Calculated properties

Crystal, Symmetry, Theory, Cell volume per atom [Å³/atom]
spinel Er2MgSe4, -, r2SCAN+rVV10, 27.1
CrCoB3, Cmcm, r2SCAN, 7.7